Calculated properties

We ran PBEsol on CaC6 (P63/mmc) and found that its average DOS within approximately ±0.4 eV of the Fermi level is 0.215 states/eV per atom.
When Si incorporated on the O sublattice in tetragonal barium dioxide (1 of 16 replaced) is calculated with HSE06, the calculated ε(lowest unoccupied) − ε(highest occupied) is 1.564 eV, the net magnetic moment of the simulation cell (spin only) is 2 μB and the maximum atom-resolved spin moment is 0.181 μB.
We ran HSE06 on Ba6ZnIn3Ge4 (C2) (remark: doubtful: it includes the strain energy of another functional's geometry) and found that its mixing enthalpy with respect to Immm Ba3Zn2Ge2 and Immm Ba3In2Ge2 is -2.291 meV/atom.
When a neutral Sn interstitial in GeSi6C6Sn (Cm) (28-atom cell, from the pure elements) is calculated with PET-MAD-S 1.6 (machine-learned potential), the defect formation energy is 10.4 eV.
When ScO (R-3m) is calculated with HSE06 (remark: doubtful), the calculated ε(lowest unoccupied) − ε(highest occupied) is 0.000 eV.
When a neutral missing Hf atom (3-fold site) in Hf4GaN2 (P2_1/m) (relative to the pure elements, supercell of 28 atoms) is calculated with PBEsol (remark: doubtful: it relaxed to a cell whose proportions differ from the given one's by over 8%), the defect formation energy is 2.5 eV.
We ran HSE06 on CsAgTeS3 (001) (P2_1/c) (8.2 Å thin film) and found that its calculated minimum direct energy gap is 3.142 eV.
When Cd4Zn4S3Se5 (P3m1) is calculated with MS-B86bl (remark: doubtful: it includes the strain energy of another functional's geometry), the ΔE_f is -0.6 eV/atom.